DFT results

HISS run on orthorhombic Mo4Nb3Ta in Pmmm, +1.6% uniaxial strain along [010] finished: electronic DOS in a window of about ±0.2 eV centered on the Fermi energy = 0.558 states/eV per atom, E_strained − E_unstrained = 0.992 meV/atom, uniaxial tensile stress (negative in compression) = 1.215 GPa